1. Mo2PtAu [Cmmm, no. 65]: HISS density of states N(E) averaged over approximately E_F ± 0.2 eV 0.635 states/eV per atom, ⟨v_F⟩ 4.571 10⁵ m/s
2. Y3LuB4 [Cm, no. 8], -1.6% (001) biaxial strain: DFT (r2SCAN) density of states N(E) averaged over approximately E_F ± 0.2 eV 0.578 states/eV per atom, strain energy E_s 6.276 meV atom⁻¹, mean biaxial stress (tension positive) -3.548 GPa
3. NiAg2In [I4/mmm], on the lattice of AuAg2In: r2SCAN+rVV10 density of states N(E) averaged over approximately E_F ± 0.2 eV 0.490 states/eV per atom, highest spin magnetic moment among all atomic sites 0.000 Bohr magnetons
4. SrLa2AlC [P4/mmm]: r2SCAN+D4 density of states N(E) averaged over approximately E_F ± 0.2 eV 1.106 states/eV per atom
5. TaMoCuPt [Pmmm, no. 47]: hybrid DFT (HSE06) density of states N(E) averaged over approximately E_F ± 0.2 eV 0.533 states/eV per atom, ⟨v_F⟩ 6.151 10⁵ m/s
6. BaLaIn2 [P4/mmm, no. 123]: vdW-DF-cx density of states N(E) averaged over approximately E_F ± 0.2 eV 0.709 states/eV per atom, ⟨v_F⟩ 4.088 10⁵ m/s
7. CaMgZn2Al [I-4m2], +1.5% biaxial strain in the (001) plane: SOGGA density of states N(E) averaged over approximately E_F ± 0.2 eV 0.483 states/eV per atom, mean biaxial stress (tension positive) 1.115 GPa
8. GaAl3N3As [Cm], at 4 GPa: DFT (PBEsol) density of states N(E) averaged over approximately E_F ± 0.2 eV 0.091 states/eV per atom
9. ZrRhPdCu [Pmmm], on the lattice of ZrRhPdAu: r2SCAN+SOC density of states N(E) averaged over approximately E_F ± 0.2 eV 0.295 states/eV per atom, ⟨v_F⟩ 3.078 10⁵ m/s
10. Nb6GaBi [Pm-3, no. 200]: hybrid DFT (HSE06) density of states N(E) averaged over approximately E_F ± 0.2 eV 1.122 states/eV per atom
11. AlB3As4 [R3m], at 10 GPa: AM05 density of states N(E) averaged over approximately E_F ± 0.2 eV 0.134 states/eV per atom
12. TiNbGe [P4/nmm, no. 129]: DFT (r2SCAN) density of states N(E) averaged over approximately E_F ± 0.2 eV 0.590 states/eV per atom, free-carrier plasma energy averaged over all directions 4.166 eV, in-plane Drude plasma frequency 4.676 eV, bulk resistivity × MFP, directional mean 12.81 10⁻¹⁶ Ω m², in-plane ρ_0 × λ (⊥ c) 10.24 10⁻¹⁶ Ω m², energy relative to the P-62m phase 71.45 meV atom⁻¹
13. Rh2ZnAl [P4/mmm, no. 123]: DFT (PBEsol) density of states N(E) averaged over approximately E_F ± 0.2 eV 0.277 states/eV per atom, ⟨v_F⟩ 7.235 10⁵ m/s, G_H 104.0 GPa, aggregate Young's modulus Y (VRH) 267.3 GPa, elastic constant C11 325.5 GPa, elastic constant C12 149.0 GPa
14. Sc2ZrIn [P4/mmm]: revTPSS density of states N(E) averaged over approximately E_F ± 0.2 eV 0.943 states/eV per atom, ⟨v_F⟩ 2.958 10⁵ m/s
15. B4N2PAs [P3m1], at 12 GPa: DFT (LDA) density of states N(E) averaged over approximately E_F ± 0.2 eV 0.084 states/eV per atom
16. Ba2CaTaS6 [C2/m]: hybrid DFT (HSE06) density of states N(E) averaged over approximately E_F ± 0.2 eV 0.361 states/eV per atom